a shorted capacitor of polar (Pca21) Hf0.5Zr0.5O2 (001) between RuAl(110) electrodes (8 cation planes thick, ordered alloy, CsCl-type RuAl strained to fit the film, abrupt single-domain model, polarization counted from cubic fluorite, with 1 O removed for each outermost cation at its top interface, polarized away from the top interface, at the interface that the polarization points toward) was studied in r²SCAN+rVV10 (remark: not checked against measurements; the film reconstructed here), where its 2D density of Zr(film)···Al(electrode) close contacts equals 6.3 per nm², its closest Zr(film)···Al(electrode) contact equals 2.82 Å, its mean interfacial bond length between film Zr and electrode Al equals 3.03 Å, its 2D density of Hf(film)···Al(electrode) close contacts equals 6.3 per nm², its closest Hf(film)···Al(electrode) contact equals 2.83 Å and its mean interfacial bond length between film Hf and electrode Al equals 3.19 Å.